DFT results

With RPBE//rev-vdW-DF2, we obtain for SiH3 adsorbed on Si-terminated Mo3Si(110) precovered with 4.4 Cl per nm² (1.35 nm² surface supercell) (remark: the same calculation in rev-vdW-DF2 missed its lab check on clean surfaces) a ΔE_form (ref. SiH4(g) and H2(g)) of -0.79 eV and an adsorption energy difference from the bare surface (positive if weaker) of -0.11 eV. Calculations on CH2OH* on Ru(0001) at an acac precoverage of 2.5 nm⁻² (1.59 nm² cell, acac: acetylacetonate) with rev-vdW-DF2 (remark: this method missed its lab check on clean surfaces) yield a formation energy (gas-phase references: CH4, H2O, H2) of 0.88 eV. Calculations on CH2OH adsorbed on the Ir(211) surface precovered with 1.8 × 10^14 CH2CHCH2/cm² (1.09 nm² surface supercell) with r2SCAN+rVV10//rev-vdW-DF2 (remark: the same calculation in rev-vdW-DF2 missed its lab check on clean surfaces) yield a formation energy (gas-phase references: CH4, H2O, H2) of 0.36 eV. With optB88-vdW//rev-vdW-DF2, we obtain for CH3CH2CH2C on the Al/Cu-terminated η2-CuAl(001) surface, with a the longest and b the shortest cell axis (remark: the same calculation in rev-vdW-DF2 missed its lab check) a ΔE_form (ref. CH4(g) and H2(g)) of 3.13 eV.